First-principles data

RhH(CO)₄(ads) → RhH(CO)₃(ads) + CO(ads) on H-covered Rh(111), initial H coverage 9.9 atoms nm⁻², slab area 1.01 × 10⁻¹⁴ cm² per cell / r2SCAN+rVV10//rev-vdW-DF2 (remark: the same calculation in rev-vdW-DF2 missed its lab check on clean surfaces' barriers; an adsorbed state may be short-lived; it may split as it lands; the slab's lower magnetic state isn't used) / intrinsic activation energy of the surface step, from the adsorbed reactant 0.00 eV